DFT results

an adsorbate layer of CH3O on NiSi2(111) with Si termination (slab cell with a surface area of 1.15 nm²) was studied in rev-vdW-DF2 (remark: the surface itself rearranges), where its work function (8.7 per nm²) equals 3.61 eV, its mean Bader charge per adsorbate (8.7 per nm²) equals -0.80 e, its work function (9.5 per nm²) equals 3.32 eV and its mean Bader charge per adsorbate (9.5 per nm²) equals -0.80 e.

Within r2SCAN, C at a vacancy trap on the Pt sublattice of PtAl2 in Fm-3m, No. 225 (nearest neighbors of C: 8 Al) is found to have a Bader charge of C of -2.80 e and a Bader volume of C of 22.5 Å³.

An O atom (bonded to 1 In, 1 Ga and 1 Zn at 1.79 to 2.05 Å) in amorphous InGaZnO4 generated with a cooling rate of 3 K/ps (pristine, quenched model 2) was studied in r2SCAN (remark: such values missed their lab check; a learned potential made the glass), where its quadrupole coupling C_Q of ¹⁷O equals 4.48 MHz and its field-gradient asymmetry η equals 0.59.

B on the Si site at the coincidence interface between tetragonal WSi2(110) and Ti-terminated TiN(111) (substitutional solute on the Si sublattice at 0.6 Å from the interfacial plane, 0.71 nm² per solute, 4:9 supercell matching, rotation 0.2°, in-plane strain in TiN of 1.2% and 0.4%) was studied in r2SCAN (remark: not checked against measurements; an idealized interface, with no sites tried inside the TiN), where its segregation energy from a substitutional site in bulk WSi2 (negative if bound) equals -0.32 eV.